{"formula": "Ba2Ca2PBiO", "sg": "I4mm", "case": "neutral Ba vacancy (14-fold site), 35-atom cell, from the pure elements", "xc": "PET-OMat-S (machine-learned potential)", "E_f [eV]": 2.93}